hybrid DFT (HSE06) run on SrCa₂Zn₂ intermetallic [No. 127], Ga_Zn, sublattice concentration 1/12 finished: density of states within about 0.4 eV of the Fermi energy = 0.622 states/eV per atom
DFT (r2SCAN) run on In5PAsSb3 [Imm2], (010) surface, 8.9 Å film finished: electron affinity = 4.0 eV
hybrid DFT (HSE06) run on calcium zinc aluminum silicide CaZn₂AlSi, (100)-oriented film, film thickness ca. 12 Å, Miller indices {100} in the underlying tetragonal lattice, Sr substitution at the outermost Ca positions finished: theoretical energy gap = 0.0 eV
DFT-PBEsol run on strontium nickel oxide SrNi₄O₈ [No. 166], Mg_Ni (site 1 of 2), with 6.25% magnesium finished: density of states within about 0.4 eV of the Fermi energy = 0.583 states/eV per atom, spin polarization near EF = 41.18 %, net spin magnetic moment per cell = 5.823 μB, largest single-site spin moment (m_max) = 0.862 μB
hybrid DFT (HSE06) run on Mn₄AlC₂As [No. 187] finished: density of states within about 0.2 eV of the Fermi energy = 0.307 states/eV per atom, spin polarization near EF = -5.08 %, largest single-site spin moment (m_max) = 2.784 μB
DFT-PBEsol run on cesium rubidium silver phosphide CsRbAgP [No. 40] (remark: doubtful) finished: average electronic part of the relative permittivity = 6.855, directionally averaged long-wavelength refractive index = 2.618
HSEsol run on Mg₄Sn₃ intermetallic [No. 71], (100) slab, t_film = 4.9 Å finished: theoretical energy gap = 0.0 eV
r2SCAN+rVV10 run on ZrCo4Pd [F-43m], neutral C interstitial, 24-atom cell, from the pure elements finished: defect formation enthalpy ΔHf = 1.7 eV
DFT-PBEsol run on CsRbTlCl5 [Imm2] finished: theoretical energy gap = 2.1 eV
r2SCAN+SOC run on titanium palladium germanide TiPdGe [No. 189], Sb_Pd, with 16.7% antimony finished: density of states within about 0.4 eV of the Fermi energy = 0.678 states/eV per atom
HISS run on Pt₂Pd₇ intermetallic [No. 162], (11-20) slab, t_film = 9.5 Å finished: theoretical energy gap = 0.0 eV
r2SCAN+SOC run on Y5CS5 [P-1], neutral Y vacancy (site 3 of 3), 33-atom cell, from the pure elements (remark: doubtful: it includes the strain energy of another functional's geometry) finished: defect formation enthalpy ΔHf = 4.2 eV